Task: estimate the r2SCAN with HSE06 band edges result for the oxygen self-interstitial (O(i)) in orthorhombic ordered Mg0.75Zn0.25O in Pmmm, #47.
Answer: transition level above valence band (0/-1) 3.93 eV, transition level below conduction band (0/-1) 0.95 eV, transition level above valence band (-1/-2) 3.94 eV and transition level below conduction band (-1/-2) 0.94 eV

Task: estimate the HSE06 result for the germanium self-interstitial (Ge(i)) in tetragonal Er2Ge2O7 (remark: further charges may be stable; 4f levels left out).
Answer: transition level above valence band (+4/+2) 2.48 eV, transition level below conduction band (+4/+2) 3.29 eV, transition level above valence band (+2/0) 3.91 eV and transition level below conduction band (+2/0) 1.86 eV